According to hybrid DFT (HSE06), a missing oxygen atom with 2 added fluorine atoms near the interface of o-Hf0.5Zr0.5O2(100) on a-SiO2 (1.9 Å into the amorphous SiO2 from interface 1) (remark: one site in one model; shallow levels aren't counted) has a stable charge across the gap of orthorhombic Hf0.5Zr0.5O2 of 0.00 e.